DFT results

WC gives AgMgO2 [Cmmm] (remark: doubtful: it includes the strain energy of another functional's geometry) a formation energy of -1.38 eV per atom.
DFT-PBEsol gives Mg4Sr [I4/m] a formation energy of -0.01 eV per atom.
MS-B86bl gives CaMnF6 [Fm-3m] (remark: doubtful: it includes the strain energy of another functional's geometry) a formation energy of -2.92 eV per atom.
r2SCAN+D3(BJ)+SOC predicts that AgHf2Nb [P4/mmm] (remark: doubtful: it includes the strain energy of another functional's geometry) has a formation energy of 0.01 eV per atom.